| Compound | Space group | System | Theory | Remark | Result |
|---|---|---|---|---|---|
| Cd3MgSe4 | I-42m | - | PET-OMAD-S (machine-learned potential) | - | lowest zone-center optical phonon frequency (negative if imaginary) 42.79 cm⁻¹ |
| Heusler HfPd2Sn | Fm-3m | - | DFT-HSE06 | - | lowest zone-center optical phonon frequency (negative if imaginary) 93.72 cm⁻¹ |
| rhombohedral Mg4SSeTe2 | R3m | - | DFT-HSE06 | - | lowest zone-center optical phonon frequency (negative if imaginary) 32.07 cm⁻¹ |
| Ba2ZrS2Se2 | I4/mmm | - | PET-OMat-S (machine-learned potential) | - | lowest zone-center optical phonon frequency (negative if imaginary) 51.35 cm⁻¹; average κL at 300 K 1.558 W/mK; lattice thermal conductivity κ⊥ (normal to c) at 300 K 1.896 W/mK; c-axis κ_lat at 300 K 0.883 W/mK; average κL at 300 K (isotopically pure) 1.569 W/mK |
| MgCdS2 | P3m1 | -1% uniaxial strain along [1-100] | DFT-PBEsol | - | lowest zone-center optical phonon frequency (negative if imaginary) 59.45 cm⁻¹ |
| AuPdSn | P4/nmm | - | DFT-PBEsol | - | lowest zone-center optical phonon frequency (negative if imaginary) 51.60 cm⁻¹; phonon contribution to the basal-plane electrical resistivity at 300 K 13.57 μΩ-cm; ρph(300 K) along c 10.89 μΩ-cm; electron-phonon interaction constant lambda 0.427; electron mean free path (EMFP) at 300 K 8.808 nm |
| tetragonal Sc3Ru2Tl | P4/mmm | lattice parameters set to Sc3Ru2Al values | DFT-HSE06 | - | lowest zone-center optical phonon frequency (negative if imaginary) 80.90 cm⁻¹ |
| rhombohedral In3GaAlN5 | R3m | - | DFT-PBEsol | - | lowest zone-center optical phonon frequency (negative if imaginary) 55.90 cm⁻¹; average κL at 300 K 48.07 W/mK; lattice thermal conductivity κ⊥ (normal to c) at 300 K 58.26 W/mK; average κL at 300 K (isotopically pure) 49.20 W/mK |
| tetragonal Cd2SnGeP4 | I-4 | +3.6% isotropic strain within the (100) plane | DFT-r2SCAN | - | lowest zone-center optical phonon frequency (negative if imaginary) 63.22 cm⁻¹ |
| Ba2ScSbO6 | Fm-3m | - | DFT-r2SCAN | - | lowest zone-center optical phonon frequency (negative if imaginary) 120.5 cm⁻¹; mean electronic dielectric constant ε∞ 4.199; directionally averaged long-wavelength refractive index 2.049; Δn (ne − no) 0.000 |
| monoclinic PoCl | C2/m | +1.5% isotropic strain within the (001) plane | DFT (LDA) | doubtful: it relaxed to a cell whose proportions differ from the given one's by over 8% | lowest zone-center optical phonon frequency (negative if imaginary) 34.44 cm⁻¹ |
| rhombohedral Ga4AlPAs4 | R3m | -0.75% isotropic strain within the (0001) plane | DFT-PBEsol | - | lowest zone-center optical phonon frequency (negative if imaginary) 44.75 cm⁻¹ |
| cubic copper(I) nitride | Pm-3m | +2.4% (110) biaxial strain, out-of-plane dimension fixed | DFT-PBEsol | - | lowest zone-center optical phonon frequency (negative if imaginary) 82.30 cm⁻¹ |
| orthorhombic TaIrSi2 | Pmc21 | - | PET-OMat-S (machine-learned potential) | - | lowest zone-center optical phonon frequency (negative if imaginary) 64.12 cm⁻¹ |
| VPt3Zn2 | P4/mmm | - | HSEsol | - | lowest zone-center optical phonon frequency (negative if imaginary) 60.37 cm⁻¹ |
| tetragonal Hf3TiRh2 | P4mm | -0.75% isotropic strain within the (001) plane | PET-OMAD-S (machine-learned potential) | - | lowest zone-center optical phonon frequency (negative if imaginary) 65.47 cm⁻¹ |
| Mg3ZnSe4 | R-3m | - | PET-MAD-S 1.6 (machine-learned potential) | - | lowest zone-center optical phonon frequency (negative if imaginary) 46.68 cm⁻¹ |
| orthorhombic Pd4SiGe3 | Pmm2 | - | SevenNet-l3i5 (machine-learned potential) | - | lowest zone-center optical phonon frequency (negative if imaginary) -57.09 cm⁻¹ |
| tetragonal VAgSi2 | P4/mmm | - | DFT-HSE06 | - | lowest zone-center optical phonon frequency (negative if imaginary) -73.96 cm⁻¹ |
| tetragonal Ti3Mo2Cu | P4/mmm | - | DFT-PBEsol | - | lowest zone-center optical phonon frequency (negative if imaginary) 75.27 cm⁻¹ |
| LuNi2Si2 | I4/mmm | +1% uniaxial strain along [100] | DFT-r2SCAN | - | lowest zone-center optical phonon frequency (negative if imaginary) 135.7 cm⁻¹ |
| ZnTlAlSeTe3 | P1 | - | DFT-HSE06 | - | lowest zone-center optical phonon frequency (negative if imaginary) 51.55 cm⁻¹ |
| hexagonal strontium oxide | P63/mmc | - | vdW-DF2 | - | lowest zone-center optical phonon frequency (negative if imaginary) 125.2 cm⁻¹ |
| orthorhombic La3GaO6 | Cmc21 | P = 12 GPa | DFT-r2SCAN | - | lowest zone-center optical phonon frequency (negative if imaginary) 64.14 cm⁻¹; mean electronic dielectric constant ε∞ 4.105; directionally averaged long-wavelength refractive index 2.026 |